DFT results

compound, symmetry, system, method, ¹⁷O quadrupole coupling constant [MHz], Voronoi spin population of the atom [electrons]
alpha-quartz silicon dioxide, -, "complex of nitrogen incorporated on the oxygen sublattice and aluminum incorporated on the silicon sublattice, charge +1, spin 1/2, about C1 symmetry, nucleus: O with 2 Si at 1.59 to 1.63 Å, 2.73 Å from the atom with the most spin", r2SCAN on HSE06 geometries, -5.08, 0.024
monoclinic HfO2, P21/c, "Co on Hf's site, charge -1, spin 2, about C1 symmetry, nucleus: O with 1 Co at 2.02 Å and 2 Hf at 2.02 to 2.03 Å, 2.02 Å from the atom with the most spin", r2SCAN on HSE06 geometries, -1.86, 0.154